DFT results

DFT-LDA run on Mg1 O3 Si1 in #31, under 2 GPa finished: calculated band gap = 3.38 eV; vs observed: Mg1 O3 Si1 (enstatite, Pbca) at ambient pressure: band gap 8.8 eV (300 K, normal-incidence specular reflectance)
DFT (PBEsol) run on Au1 Pt3 in #221 finished: volume = 15.4 Å³/atom
DFT (PBE) run on Al1 In2 P3 in #156 finished: elastic Debye temperature = 341.5 K
DFT (PBE) run on Cd1 S1 in #186, using the CdSe cell parameters finished: hole mass (harmonic mean over directions) = 0.269 m_e; vs observed: unstrained Cd1 S1 (wurtzite, P63mc): hole mass 0.8 m_e
mBJ run on O3 Sn1 Zn1 in #72 (remark: doubtful) finished: hole mass (harmonic mean over directions) = 3.944 m_e
DFT (r2SCAN) run on Ta1 W1 in #67 finished: calculated band gap = 0.00 eV
DFT (PBEsol) run on Fe1 La1 O3 in #62, +2.25% biaxial strain in (010), no Poisson relaxation finished: mean distance to the nearest neighbour = 2.061 Å, shortest distance from Fe to its first shell of neighbours = 1.940 Å, longest distance from Fe to its first shell of neighbours = 1.985 Å
hybrid DFT (HSE06) run on CdZnSnO4 in Pmc21, at 8 GPa finished: calculated band gap = 2.34 eV